TM run on TiCoSi (P-62m, No. 189), Ag at the Co position, 1/9 substitution (remark: doubtful: it includes the strain energy of another functional's geometry) finished: substitution energy = 1.82 eV
HSE06 hybrid DFT run on Sr2Ni4Ga3Sn (C222), Al substituting for Ga (4-fold site), 1 in 9 finished: substitution energy = -0.04 eV
r²SCAN+SOC run on beta′-Mg9Si5, Cd at the Mg position (4-fold site), 1/18 substitution (remark: doubtful: it includes the strain energy of another functional's geometry) finished: substitution energy = 0.44 eV
r2SCAN meta-GGA run on Hf2Ti3N4 (P-3m1), O substituting for N (site 2 of 2), 1 in 16 finished: substitution energy = -1.50 eV
HSE06 hybrid DFT run on La4AgZn3 (P4/mmm, No. 123), Y at the La position (next to 4 Ag, 6 La and 4 Zn), 1/16 substitution finished: substitution energy = -0.03 eV
MACE-MPA-0 (machine-learned potential) run on GaAl5P5As (Pm, No. 6), Si at the P position (site 1 of 5), 1/10 substitution finished: substitution energy = 2.01 eV
rev-vdW-DF2 run on Hf4RhZn (P4/mmm, No. 123), Nb at the Hf position (13-fold site), 1/16 substitution (remark: doubtful: it includes the strain energy of another functional's geometry) finished: substitution energy = 0.64 eV
SevenNet-l3i5 (machine-learned potential) run on Nb3Au2 (I4/mmm, No. 139), Mn at the Au position, 1/10 substitution finished: substitution energy = 0.28 eV
DFT (PBEsol) run on ordered Hf0.25Ti0.75O2 (Immm, No. 71), N at the O position (site 2 of 3), 1/32 substitution finished: substitution energy = 5.11 eV
r²SCAN+rVV10 run on Sr3Fe2CoO9 (P-3m1, No. 164), Ta at the Sr position (site 1 of 2), 1/9 substitution finished: substitution energy = 1.50 eV
DFT-LDA run on In3Al3PAs5 (Pm), S substituting for As (site 3 of 5), 1 in 10 (remark: doubtful: it includes the strain energy of another functional's geometry) finished: substitution energy = -0.25 eV
WC run on Ga3VO7 (R3m), Cd substituting for Ga, 1 in 9 (remark: doubtful: it includes the strain energy of another functional's geometry) finished: substitution energy = 3.82 eV
DFT (PBEsol) run on MoRuCoAl9 (R3, No. 146), Ni at the Co position, 1/4 substitution finished: substitution energy = -0.40 eV
HSE06 hybrid DFT run on Rb4HfTe4 (I-42m, No. 121), S at the Te position, 1/16 substitution finished: substitution energy = -0.61 eV
rev-vdW-DF2 run on Sr2CaAl9 (R-3m, No. 166), Ba at the Sr position, 1/8 substitution (remark: doubtful: it includes the strain energy of another functional's geometry) finished: substitution energy = 0.20 eV
HSE06 hybrid DFT run on Bi4As3 (R-3m), Pb substituting for Bi (3-fold site), 1 in 16 finished: substitution energy = -0.29 eV
r²SCAN+D3(BJ) run on ScHCl (R-3m), Bi substituting for Sc, 1 in 8 finished: substitution energy = 4.62 eV
DFT (PBEsol) run on orthorhombic barium orthosilicate, Lu at the Ba position (7-fold site), 1/8 substitution finished: substitution energy = 1.84 eV
DFT (PBEsol) run on CaMnIn4Se8 (R3m, No. 160), As at the Se position (next to 4 In), 1/16 substitution finished: substitution energy = 0.93 eV
MACE-MPA-0 (machine-learned potential) run on InSeO3F (P2_1/m, No. 11), As at the O position (2-fold site), 1/12 substitution finished: substitution energy = 4.21 eV
DFT-LDA run on Ca2RhPt3 (R-3m, No. 166), Au at the Pt position, 1/12 substitution (remark: doubtful: it includes the strain energy of another functional's geometry) finished: substitution energy = 0.63 eV
SOGGA11 run on Pd9Ni2Te (P4/mmm, No. 123), Pt at the Pd position (site 2 of 4), 1/18 substitution (remark: doubtful: it includes the strain energy of another functional's geometry) finished: substitution energy = -0.25 eV
rVV10 run on AsOF (P21/c), Mg substituting for As, 1 in 8 finished: substitution energy = -1.75 eV
DFT (PBEsol) run on BaSrZnAl (R3m, No. 160), K at the Sr position, 1/7 substitution finished: substitution energy = 0.77 eV
r2SCAN meta-GGA run on Ba2Hg (I4/mmm), Ga substituting for Hg, 1 in 9 finished: substitution energy = 0.29 eV
DFT (PBEsol) run on double perovskite Sr2LuBiO6, Y at the Lu position, 1/4 substitution finished: substitution energy = -0.02 eV
vdW-DF-C09 run on GeS2 (Fdd2), Se substituting for Ge (site 1 of 2), 1 in 12 (remark: doubtful: it includes the strain energy of another functional's geometry) finished: substitution energy = 2.15 eV
DFT (PBEsol) run on CaF2-type cobalt disilicide, Cr at the Co position, 1/8 substitution finished: substitution energy = 2.21 eV
SevenNet-0 (machine-learned potential) run on Ca2Ru3O8 (P1, No. 1), N at the O position (site 7 of 8), 1/16 substitution finished: substitution energy = 2.64 eV
r²SCAN+D3(BJ)-ATM run on Al3P2As (P21), Si substituting for P (site 2 of 2), 1 in 16 finished: substitution energy = 2.93 eV
PET-OMat-S (machine-learned potential) run on Ba2SrCl6 (P-62m, No. 189), Se at the Cl position (12-fold site), 1/36 substitution finished: substitution energy = 3.20 eV
r²SCAN+rVV10 run on RuAl2 (I4/mmm, No. 139), Mg at the Ru position, 1/9 substitution (remark: doubtful: it includes the strain energy of another functional's geometry) finished: substitution energy = 3.00 eV